| compound | theory | μ_tot [D] |
|---|---|---|
| gaseous SiHCl2(CH2CH2CH3) | ωB97X-D3(BJ) | 2.13 |